Calculated properties

Task: estimate the PET-OMAD-S (machine-learned potential) result for orthorhombic Nb$_4$Al (Fmmm) (-0.75% strain applied along the [001] axis).
Answer: E$_{strain}$ 0.288 meV atom⁻¹ and applied uniaxial stress (σ > 0 for tension) -0.753 GPa